Simulation summary

Crystal, System, Functional, Remark, q_stable at E_F = E_VBM of monoclinic HfO2 [e], Thermodynamically stable charge q with E_F at E_C of monoclinic HfO2 [e]
interstitial-type H defect near the interface of a monoclinic HfO2(001) layer on non-crystalline SiO2, "3.2 Å inside a-SiO2 from interface 2, coordinated by 1 O (q = +1) or 1 Si (q = -1)", HSE06, one site in one model; shallow levels aren't counted; its depth differs with its charge, 1, -1